Calculated properties

According to DFT (r2SCAN), the (110) cubic CRh3Sc surface [Pm-3m] (outermost layer 2 Rh, subsurface ScRhC) has an electron work function of 4.01 eV.